Calculated properties

orthorhombic GeSc2SeTe3 (Imm2), pressurized to 0.5 GPa by DFT (PBE) (remark: doubtful: the gap is so narrow that the bands may be inverted) → directional harmonic mean hole mass ⟨1/m_h*⟩⁻¹ 0.423 m_0
monoclinic BaTiO2S (Pm), -0.8% [010] uniaxial strain by DFT (PBE) → directional harmonic mean hole mass ⟨1/m_h*⟩⁻¹ 0.738 m_0, E_strained − E_unstrained 0.344 meV/atom, stress along the uniaxial loading direction (positive for tension) -0.723 GPa
beta-tridymite SiO2 (P63/mmc), +2% biaxial strain in the (0001) plane, other dimensions held by DFT (PBEsol) (remark: doubtful) → directional harmonic mean hole mass ⟨1/m_h*⟩⁻¹ 1.508 m_0
Pb2SnTiO6 (P4mm) by PBEsol+U → directional harmonic mean hole mass ⟨1/m_h*⟩⁻¹ 0.664 m_0